## BePbSn2Te4 (P2/m)
PET-OMAD-S (machine-learned potential) results
arithmetic mean of the Voigt and Reuss shear moduli: 20.36 GPa
Young's modulus (Voigt–Reuss–Hill average): 53.46 GPa
ν_VRH: 0.313
longitudinal sound speed in the polycrystalline material: 3.254 km s⁻¹
transverse sound velocity vt of the polycrystalline aggregate: 1.698 km s⁻¹
Debye temperature from elastic constants: 185.5 K